{"compound": "CoMn₂(PO₄)₃", "space_group": "P1̄", "method": "r2SCAN+U", "elastic stiffness C45 [GPa]": -0.7, "elastic stiffness C46 [GPa]": 13.1, "elastic stiffness C56 [GPa]": 2.7}